r²SCAN-D4//ωB97X-D3(BJ) predicts that the Co + OH dissociation channel of the isolated Co(OH) molecule (remark: not checked against measurements) has a bond dissociation energy at 0 K of 3.59 eV.
B2GP-PLYP-D3(BJ)//ωB97X-D3(BJ) predicts that the reaction PdS(g) → Pd(g) + S(g) (remark: not checked against measurements) has a bond dissociation energy at 0 K of 2.72 eV.
B2GP-PLYP-D3(BJ)//ωB97X-D3(BJ) gives the gas-phase dissociation YCl3(OH2) → YCl2(OH2) + Cl (remark: not checked against measurements) a bond dissociation energy at 0 K of 5.61 eV.
B2GP-PLYP-D3(BJ)//ωB97X-D3(BJ) gives the gas-phase dissociation SiMe2(NH2) → SiMe2 + NH2 (remark: not checked against measurements) a bond dissociation energy at 0 K of 3.47 eV.
r²SCAN-D4//ωB97X-D3(BJ) predicts that the vapor-phase elimination of atomic H from CoH(CO)3 to give Co(CO)3 (remark: not checked against measurements; the double hybrid and the other functionals disagree) has a bond dissociation energy at 0 K of 2.37 eV.
CCSD(T)//ωB97X-D3(BJ) predicts that the gas-phase dissociation InMe2(AsH3) → InMe2 + AsH3 (remark: not checked against measurements) has a bond dissociation energy at 0 K of 0.17 eV.
r²SCAN-D4//ωB97X-D3(BJ) predicts that the gas-phase dissociation Ru(NH2) → Ru + NH2 (remark: not checked against measurements; an atom's spin-orbit lowering may be too small) has a bond dissociation energy at 0 K of 2.69 eV.
B2GP-PLYP-D3(BJ)//ωB97X-D3(BJ) gives the gas-phase dissociation SiH2(NEt2) → SiH2 + NEt2 (remark: not checked against measurements) a bond dissociation energy at 0 K of 3.02 eV.
PBE0-D3(BJ)//ωB97X-D3(BJ) predicts that the gas-phase dissociation Ru(CO)3(thf) → Ru(CO)3 + THF (thf: tetrahydrofuran) (remark: not checked against measurements) has a bond dissociation energy at 0 K of 1.23 eV.
ωB97M-V//ωB97X-D3(BJ) predicts that the Lu + OH dissociation channel of the isolated Lu(OH) molecule (remark: not checked against measurements; an atom's spin-orbit lowering may be too small) has a bond dissociation energy at 0 K of 6.00 eV.
r²SCAN-D4//ωB97X-D3(BJ) gives the gas-phase dissociation Co(CO)(NO)(CNMe) → Co(NO)(CNMe) + CO (CNMe: methyl isocyanide) (remark: not checked against measurements) a bond dissociation energy at 0 K of 1.97 eV.
PBE0-D3(BJ)//ωB97X-D3(BJ) gives the gas-phase dissociation FeI → Fe + I (remark: not checked against measurements; includes a large, rough spin-orbit shift; a ground state's spin is unsure) a bond dissociation energy at 0 K of 2.42 eV.
CCSD(T)//ωB97X-D3(BJ) predicts that the gas-phase dissociation GeEtCl → GeEt + Cl (remark: not checked against measurements) has a bond dissociation energy at 0 K of 4.13 eV.
CCSD(T)//ωB97X-D3(BJ) predicts that the vapor-phase elimination of atomic H from SnHI3 to give SnI3 (remark: not checked against measurements) has a bond dissociation energy at 0 K of 2.70 eV.
r²SCAN-D4//ωB97X-D3(BJ) gives the gas-phase dissociation Ga(NEt2)2 → Ga(NEt2) + NEt2 (remark: not checked against measurements) a bond dissociation energy at 0 K of 1.02 eV.
CCSD(T)//ωB97X-D3(BJ) gives the removal of NH2 from gaseous SiF(NH2)2 to leave SiF(NH2) (remark: not checked against measurements) a bond dissociation energy at 0 K of 2.46 eV.